DFT results

## C10H12O4 (space group P21)
r²SCAN+rVV10 results
conduction-band effective mass: 31.00 m_0